- Al$_2$B$_3$N$_4$P (Imm2, orthorhombic): r²SCAN lattice constant a 2.898 Å, lattice constant b 2.905 Å, lattice constant c 20.85 Å, density 3.280 g/cm³, mean distance to the nearest neighbour 1.753 Å